## non-crystalline In–Ga–Zn oxide with [In]:[Ga]:[Zn] = 2:1:1, O atom (bonded to 2 Ga and 2 Zn; 2.92 Å from the defect) at an O vacancy holding one H (charge -1; as H on metal; the missing O was bonded to 2 Ga and 1 Zn; nearest metals Ga at 1.7 Å, Ga at 1.9 Å, Zn at 2.4 Å, Ga at 2.6 Å and Ga at 3.7 Å)
LAK on r2SCAN geometries results
remark: such values missed their lab check; a learned potential made the glass; the structure isn't a minimum in HSE06; metals trap two of the electrons, and in HSE06 such forms are almost never as stable as charge +1
¹⁷O C_Q: -3.35 MHz

## amorphous-phase InGaZnO4, O atom (bonded to 2 In and 1 Ga; 3.45 Å from the defect) at interstitial H (charge -1; as a hydroxyl; nearest metals In at 2.6 Å, Zn at 2.6 Å, Ga at 2.7 Å, In at 2.7 Å and In at 2.7 Å)
HSE06 on r2SCAN geometries results
remark: such values missed their lab check; a learned potential made the glass; metals trap two of the electrons, and in HSE06 such forms are almost never as stable as charge +1
¹⁷O C_Q: 6.31 MHz

## non-crystalline In–Ga–Zn oxide with [In]:[Ga]:[Zn] = 1:1:2, O atom (bonded to 1 In, 1 Ga and 1 Zn at 1.82 to 2.11 Å), non-defective cell, melt-quench realization 4
LAK on r2SCAN geometries results
remark: such values missed their lab check; a learned potential made the glass
¹⁷O C_Q: 4.60 MHz

## amorphous InZnO_x (In/Zn = 1/2), O atom (bonded to 3 Zn at 1.85 to 1.94 Å), non-defective cell, melt-quench realization 2
r²SCAN results
remark: such values missed their lab check; a learned potential made the glass
¹⁷O C_Q: 4.59 MHz
EFG asymmetry parameter η: 0.46

## non-crystalline In–Ga–Zn oxide with [In]:[Ga]:[Zn] = 2:3:1, O atom (bonded to 2 In, 1 Ga and 1 Zn; 3.24 Å from the defect) at an O vacancy holding two H (charge +2; as one H on metal and a hydroxyl; the missing O was bonded to 1 In and 2 Ga; nearest metals Ga at 2.0 Å, In at 2.0 Å, Ga at 2.5 Å, Zn at 3.5 Å and Ga at 3.5 Å)
LAK on r2SCAN geometries results
remark: such values missed their lab check; a learned potential made the glass; the sign means little, as η is near 1
¹⁷O C_Q: 3.81 MHz

## non-crystalline In–Ga–Zn oxide with [In]:[Ga]:[Zn] = 10:1:1, O atom (bonded to 3 In and 1 Zn; 3.56 Å from the defect) at an O vacancy (charge 0; the missing O was bonded to 3 In; nearest metals In at 2.0 Å, In at 2.1 Å, In at 2.3 Å, In at 2.9 Å and Zn at 3.2 Å)
HSE06 on r2SCAN geometries results
remark: such values missed their lab check; a learned potential made the glass; it may ionize in a larger cell
¹⁷O C_Q: -2.81 MHz

## amorphous InZnO_x (In/Zn = 1/3), O atom (bonded to 1 In and 2 Zn; 2.54 Å from the defect) at interstitial H (charge -1; as H on metal; nearest metals Zn at 1.8 Å, Zn at 1.9 Å, In at 2.1 Å, Zn at 2.9 Å and Zn at 3.0 Å)
r²SCAN results
remark: such values missed their lab check; a learned potential made the glass; usually not the lowest form at this charge
¹⁷O C_Q: 5.21 MHz
EFG asymmetry parameter η: 0.23

## amorphous In-Ga-Zn oxide (In:Ga:Zn = 1:3:6), O atom (bonded to 1 In and 3 Zn; 3.45 Å from the defect) at interstitial H (charge -1; as H on metal; nearest metals Ga at 1.7 Å, Zn at 1.8 Å, Ga at 2.2 Å, Ga at 2.6 Å and In at 3.5 Å)
HSE06 on r2SCAN geometries results
remark: such values missed their lab check; a learned potential made the glass; usually not the lowest form at this charge
¹⁷O C_Q: 2.79 MHz

## non-crystalline In–Ga–Zn oxide with [In]:[Ga]:[Zn] = 2:2:1, O atom (bonded to 2 Ga and 1 Zn at 1.79 to 2.02 Å), non-defective cell, melt-quench realization 7
HSE06 on r2SCAN geometries results
remark: such values missed their lab check; a learned potential made the glass
¹⁷O C_Q: 5.48 MHz

## non-crystalline In–Ga–Zn oxide with [In]:[Ga]:[Zn] = 1:3:2, O atom (bonded to 3 Ga; 2.68 Å from the defect) at an O vacancy holding two H (charge 0; as two H on metals; the missing O was bonded to 1 In, 1 Ga and 2 Zn; nearest metals Zn at 1.7 Å, Ga at 1.9 Å, Zn at 2.3 Å, In at 2.4 Å and Zn at 3.5 Å)
HSE06 on r2SCAN geometries results
remark: such values missed their lab check; a learned potential made the glass
¹⁷O C_Q: 6.08 MHz

## non-crystalline In–Ga–Zn oxide with [In]:[Ga]:[Zn] = 3:2:1, O atom (bonded to 3 In; to 4 In without the defect; 3.95 Å from the defect) at an O vacancy (charge 0; the missing O was bonded to 2 In and 2 Ga; nearest metals In at 1.9 Å, Ga at 2.2 Å, In at 2.3 Å, Ga at 2.4 Å and In at 2.9 Å)
LAK on r2SCAN geometries results
remark: such values missed their lab check; a learned potential made the glass
¹⁷O C_Q: 3.15 MHz

## amorphous InGaO_x (In/Ga = 1/1), O atom (neighbours In at 2.17 Å (which has 5 O), In at 2.18 Å (4 O), In at 2.25 Å (6 O), In at 2.51 Å (6 O); 2.57 Å from the defect) at an O vacancy holding one H (charge +1; as H on metal; the missing O was bonded to 3 In; nearest metals In at 2.0 Å, In at 2.1 Å, In at 2.5 Å, Ga at 3.2 Å and In at 3.5 Å)
HSE06 on r2SCAN geometries results
remark: such values missed their lab check; a learned potential made the glass
¹⁷O C_Q: 3.16 MHz
EFG asymmetry parameter η: 0.70

## amorphous-phase Ga2O3, O atom (bonded to 3 Ga; 2.59 Å from the defect) at interstitial H (charge -1; as H on metal; nearest metals Ga at 1.5 Å, Ga at 1.9 Å, Ga at 2.9 Å, Ga at 3.2 Å and Ga at 3.3 Å)
HSE06 on r2SCAN geometries results
remark: such values missed their lab check; a learned potential made the glass; usually not the lowest form at this charge
¹⁷O C_Q: 5.54 MHz

## amorphous InGaO_x (In/Ga = 3/1), O atom (bonded to 4 In; 2.95 Å from the defect) at interstitial H (charge -1; as H on metal; nearest metals In at 1.8 Å, In at 2.1 Å, In at 3.1 Å, In at 3.5 Å and In at 3.7 Å)
r²SCAN results
remark: such values missed their lab check; a learned potential made the glass; usually not the lowest form at this charge; the sign means little, as η is near 1
¹⁷O C_Q: 2.56 MHz
EFG asymmetry parameter η: 0.92

## non-crystalline In–Ga–Zn oxide with [In]:[Ga]:[Zn] = 4:1:1, O atom (bonded to 2 In and 2 Ga; 3.27 Å from the defect) at an O vacancy (charge 0; the missing O was bonded to 2 In and 2 Ga; nearest metals Ga at 1.5 Å, Ga at 1.7 Å, In at 2.3 Å, In at 2.4 Å and Ga at 3.4 Å)
LAK on r2SCAN geometries results
remark: such values missed their lab check; a learned potential made the glass; the structure isn't a minimum in HSE06
¹⁷O C_Q: 4.24 MHz

## amorphous In-Zn oxide (In:Zn = 1:1), O atom (bonded to 3 In and 1 Zn at 2.01 to 2.27 Å), defect-free, quenched sample 1
HSE06 on r2SCAN geometries results
remark: such values missed their lab check; a learned potential made the glass
¹⁷O C_Q: 0.92 MHz